Calculated properties

At the rev-vdW-DF2 level, the reaction (CH3)2NNH2* → N(CH3)2* + NH2* on Ru(0001) precovered with 1.3 dmbd per nm² (1.59 nm² cell, dmbd: 2,3-dimethylbutadiene) shows a d_TS(N–N) of the breaking bond of 1.85 Å, an absolute value of the transition-state imaginary frequency, frozen slab of 405 cm⁻¹, a net charge on the adsorbate at the saddle point (Bader partitioning) of -0.11 e and a ZPE correction to the forward barrier of -0.09 eV.

At the rev-vdW-DF2 level, the reaction N2H4* → 2 NH2* on Ir(111) precovered with 2.9 CH2CHCH2 per nm² (1.03 nm² cell) (remark: the layer rearranges into a higher form than its reference, and a lower one may exist) shows a d_TS(N–N) of the breaking bond of 1.82 Å, an absolute value of the transition-state imaginary frequency, frozen slab of 354 cm⁻¹, a net charge on the adsorbate at the saddle point (Bader partitioning) of 0.05 e and a ZPE correction to the forward barrier of -0.08 eV.